Calculated properties

LAK on r2SCAN geometries gives P-4m2 Si3Ge with 3.8×10²⁰ As atoms/cm³ occupying 3.12% of the Ge positions (ordered alloy, neutral dopants in a periodic supercell, undoped r2SCAN lattice parameters, without SOC) (remark: the same calculation in HSE06 missed its lab check) a m*_e,opt of the undoped host in the RBA at matched carrier density of 0.440 m_e and an unscreened plasma energy E_p for an equal density of conduction electrons in the frozen band structure of the undoped crystal of 1.09 eV.
HSE06 on r2SCAN geometries predicts that Si3Ge:P (space group P-4m2, 12.5% of Ge sites, [P] = 1.5×10²¹ cm⁻³) (ordered alloy, neutral dopants in a periodic supercell, undoped r2SCAN lattice parameters, without SOC) (remark: this method missed its lab check) has a m*_e,opt of the undoped host in the RBA at matched carrier density of 0.446 m_e and an unscreened plasma energy E_p for an equal density of conduction electrons in the frozen band structure of the undoped crystal of 2.16 eV.
LAK on r2SCAN geometries predicts that SiGe (F-43m) with Tl on 3.12% of the Si sites (7.3×10²⁰ cm⁻³) (ordered alloy, periodic array of neutral dopants, at the undoped r2SCAN lattice, no spin-orbit coupling) (remark: the same calculation in HSE06 missed its lab check) has a rigid-band optical mass of the undoped host at the same hole density of 0.334 m_e and an unscreened plasma energy of the undoped host in the rigid-band approximation at the same hole concentration of 1.74 eV.
TASK on r2SCAN geometries gives Si3Ge (space group P-4m2) with 4.17% of the Si atoms replaced by Bi (1.5×10²¹ cm⁻³) (ordered alloy, periodic array of neutral dopants, site beside 2 Si and 2 Ge, at the undoped r2SCAN lattice, site symmetry mm2, no spin-orbit coupling) (remark: the same calculation in HSE06 missed its lab check; another form is close in energy, and other methods may prefer it) a m*_e,opt of the undoped host in the RBA at matched carrier density of 0.453 m_e and an unscreened plasma energy E_p for an equal density of conduction electrons in the frozen band structure of the undoped crystal of 2.14 eV.
HSE06 on r2SCAN+rVV10 geometries predicts that 2H-WS2 (P63/mmc) with Cl on 6.25% of the S sites (2.3×10²¹ cm⁻³) (bulk layered crystal, periodic array of neutral dopants, at the undoped r2SCAN+rVV10 lattice, no spin-orbit coupling) (remark: this method missed its lab check; the sampled k-points may miss some valleys) has a m*_e,opt of the undoped host at matched carrier density with jellium compensation of 0.582 m_e and a Drude plasma frequency of the pristine host with the same electron concentration and a uniform compensating background of 2.33 eV.